Calculated properties

compound; space group; system; functional; formation enthalpy [eV]
Cd4SSe3; Pmm2; neutral S-on-Se antisite (site 2 of 2), 32-atom cell, from the pure elements; PET-MAD-S 1.6 (machine-learned potential); -0.1
CdPb5Se3Te3; Pmm2, No. 25; neutral tellurium monovacancy (site 3 of 3), 24-atom supercell, elemental reference states; DFT-PBEsol; 2.0
Ag2CaGe2; I4/mmm, No. 139; neutral germanium-on-silver antisite defect, 25-atom supercell, elemental reference states; DFT-r2SCAN; 0.4
VNb2TaN4; P3m1, No. 156; neutral vanadium monovacancy, 32-atom supercell, elemental reference states; DFT-r2SCAN; 4.1
Pb3Sr5F; Fmmm, No. 69; neutral strontium monovacancy (4-fold site), 36-atom supercell, elemental reference states; SevenNet-0 (machine-learned potential); 1.3
CaMo2O4; Cmcm; neutral Mo vacancy, 42-atom cell, from the pure elements; r2SCAN+D3(BJ); -1.0
Hf2Zr2O; P4/mmm; neutral Hf vacancy (14-fold site), 40-atom cell, from the pure elements; PET-OMat-S (machine-learned potential); 2.1
Mg2BaP2; I4/mmm, No. 139; neutral magnesium monovacancy, 45-atom supercell, elemental reference states; r2SCAN+SOC; 3.4